Computed values

Within HISS, interstitial H in amorphous In-Ga-Zn-O with an In:Ga:Zn atomic ratio of 3:2:1 (174-atom sample no. 6, Fermi level at the conduction band minimum, against ½H2) (remark: a learned potential made the glass; not checked against measurements) is found to have a formation energy at the most stable site in charge state -1 (hydride only at charge -1) of 0.31 eV.
An O atom (bonded to 2 Ga and 1 Zn; 2.72 Å from the defect) at an O vacancy holding one H (charge -1; as H on metal; the missing O was bonded to 1 Ga and 3 Zn; nearest metals Ga at 1.8 Å, Zn at 2.0 Å, Zn at 2.0 Å, Zn at 2.6 Å and In at 3.3 Å) in amorphous 1:3:6 indium-gallium-zinc oxide was studied in DFT (r2SCAN) (remark: such values missed their lab check; a learned potential made the glass; it may ionize in a larger cell; metals trap two of the electrons, and in HSE06 such forms are almost never as stable as charge +1), where its C_Q(¹⁷O) equals 4.35 MHz and its EFG asymmetry parameter η equals 0.46.
Within hybrid DFT (HSE06), the H$_{\mathrm{i}}$-Zn$_{\mathrm{Ga}}$ associate in β-Ga$_2$O$_3$ in C2/m (charge +1, spin 1/2, on the Ga site with 4 O at a mean 1.84 Å, about C1 symmetry, nucleus: Ga with 6 O at 1.92 to 2.06 Å, 2.04 Å from the atom with the most spin) (remark: the isotropic part lacks core polarization) is found to have a ⁶⁹Ga A-tensor eigenvalue of least magnitude of -46.1 MHz, a middle principal value of A(⁶⁹Ga) by magnitude of -46.4 MHz and a largest-magnitude principal value of the ⁶⁹Ga hyperfine tensor of -46.8 MHz.
HfO$_2$:Y (Pca2₁, 12.5% cation-site substitution, 3.12% of O sites vacant for charge balance) ((001) film at -2% biaxial strain, one quasi-random Hf28Y4O62 cell) was studied in DFT (r2SCAN) (remark: not checked against measurements), where its a-axis lattice constant equals 5.156 angstrom, its b-axis length equals 4.967 angstrom and its c-axis lattice parameter equals 5.190 angstrom.
Within DFT (r2SCAN), an O atom (bonded to 2 Ga and 2 Zn; to 2 Ga and 1 Zn without the defect; 3.83 Å from the defect) at an O vacancy with one H 2.2 Å away (charge -1; as H on metal; the missing O was bonded to 2 Ga and 1 Zn; the metals nearest to the vacant site are Ga at 1.6 Å, Zn at 1.7 Å, Ga at 2.7 Å, Zn at 3.1 Å and Zn at 3.2 Å) in amorphous In-Ga-Zn oxide (In:Ga:Zn = 1:1:2) (remark: such values missed their lab check; a learned potential made the glass; metals trap two of the electrons, and in HSE06 such forms are almost never as stable as charge +1; includes a lasting rearrangement of the glass) is found to have a C_Q(¹⁷O) of -2.79 MHz and an EFG asymmetry parameter η of 0.65.
H_i in a-In$_2$O$_3$ (mean over sites) was studied in DD-PBE0 + transition-state theory with r²SCAN prefactors (remark: a learned potential made the glass; not checked against measurements; leaves out hops that are too fast for the theory, which lowers the mean), where its log10 proton-transfer rate constant (s⁻¹) at 400 °C, O–H···O → O···H–O, lowest-barrier hop, q = +1 equals 9.2.
ZrO$_2$ + 6.25 at.% Lu (cation basis), orthorhombic Pbca, antipolar, with 1.56% of O sites empty to balance the dopant charge (clamped to the polar phase's (111) plane at 0% biaxial strain, in its own lowest orientation, one quasi-random Zr30Lu2O63 cell) was studied in r²SCAN+rVV10, where its effective coordination number of lutetium equals 6.4, its mean bond length at Lu sites equals 2.220 angstrom, its effective coordination number of zirconium equals 6.7, its mean bond length at Zr sites equals 2.148 angstrom, its effective coordination number of oxygen equals 3.4 and its mean bond length at O sites equals 2.150 angstrom.
Within rev-vdW-DF2, the band of the antisymmetric B-O stretch of OH bonded to B (one mode per cell) at the reacting site before the step B-O-H* + Hf(NMe2)4 → B-O-Hf(NMe2)3* + HNMe2 (earlier: BCl3 binds at O-H and loses Cl as HCl, then H2O replaces the grafted group's Cl with OH, releasing HCl (twice)) on α-cristobalite SiO$_2$(101) slab bearing 4.9 single silanols (≡Si-OH) per square nanometer of surface (1.6 nm² cell) (remark: such values missed their lab check in r2SCAN+rVV10) is found to have a band position (harmonic approximation) of 1338 cm⁻¹.